compound & symmetry & case & method & remark & result \\
\hline
InNbZr2 & P4/mmm, No. 123 & (1 1 0)-oriented surface, 9.9 Å thick film & HSE & - & electronic density of states near the Fermi level (within about 0.2 eV) 1.022 states/eV per atom \\
AgCo3Cu3 & R3m, No. 160 & - & GGA-PBEsol & - & electronic density of states near the Fermi level (within about 0.2 eV) 0.692 states/eV per atom; spin polarisation in the vicinity of the Fermi level -55.76 %; largest on-site spin moment 1.712 μ_B \\
Al3Au2CuHf3 & P31m, No. 157 & neutral vacancy on the aluminum sublattice, periodic cell with 27 atoms & HSE & - & electronic density of states near the Fermi level (within about 0.4 eV) 0.315 states/eV per atom \\
MgMnSi & P4/nmm, No. 129 & (1 0 0)-oriented surface, 5.7 Å thick film & DFT-LDA & doubtful: it includes the strain energy of another functional's geometry & surface energy per unit area 1.79 J m-2 \\
FeIr2Nb & P4/mmm, No. 123 & - & TM & - & electronic density of states near the Fermi level (within about 0.4 eV) 0.727 states/eV per atom; spin polarisation in the vicinity of the Fermi level -12.07 %; largest on-site spin moment 1.965 μ_B \\
Cl2IRbSn & P-1, No. 2 & (1 1 0)-oriented surface, 4.6 Å thick film & HLE16 & - & E_vac − E_VBM 7.35 eV \\
Cd3Hg3SeTe5 & P3m1, No. 156 & - & PBEsol0 & - & theoretical largest E_g near the Fermi energy 0.832 eV; theoretical energy separation between the highest filled and lowest empty states 0.832 eV \\
Pd4Si4Sr & I4/m, No. 87 & (1 0 0)-oriented surface, 8.3 Å thick film & mBEEF & - & theoretical bandgap energy 0.00 eV \\
Al3Au2NiSc2Zr & - & (010)-oriented slab, ~12 Å thick ({10-10} of the parent hexagonal lattice), outermost Au replaced by Cu & r²SCAN & - & electron work function 3.66 eV \\
B6ScV2 & P6/mmm, No. 191 & neutral scandium on the vanadium site, periodic cell with 27 atoms & r²SCAN & - & mean outward displacement of first-shell atoms from the defect site 0.033 Å; maximum change in position of a host atom 0.038 Å \\
B2BaO6Pb & R-3, No. 148 & oxygen-site fluorine, 1/24 substitution & HSE & - & theoretical largest E_g near the Fermi energy 2.249 eV; theoretical energy separation between the highest filled and lowest empty states 1.152 eV; M_tot per cell 1 μ_B; largest on-site spin moment 0.190 μ_B \\
Co9GdSi2 & I41/amd, No. 141 & cobalt-site palladium (12-fold site), 1/18 substitution & PET-OMat-S (machine-learned potential) & - & substitution energy E_sub -0.35 eV \\
GeSb2Te4 & R3m, No. 160 & atomically thin sheet, N = 2 layers & r2SCAN+rVV10 & - & mean nearest-neighbour distance 2.966 Å; height difference Δz between the highest and lowest atoms 25.20 Å; mean spacing of neighbouring layers 14.16 Å \\
Pd3Te8V & C2/m, No. 12 & tellurium-site phosphorus (site 1 of 3), 1/24 substitution & GGA-PBEsol & not the ground state & electronic density of states near the Fermi level (within about 0.4 eV) 0.576 states/eV per atom; spin polarisation in the vicinity of the Fermi level 16.79 %; M_tot per cell 4.475 μ_B; largest on-site spin moment 1.552 μ_B \\
OSc6Sn2 & - & (0001)-oriented slab, thickness t ≈ 10 Å (ordered-cell indices), Ga substitution at the outermost Sc sites & HSE & - & theoretical bandgap energy 0.00 eV \\
RhTa & P2/m, No. 10 & (0 0 1)-oriented surface, 18.1 Å thick film & TM & - & electron work function 4.56 eV \\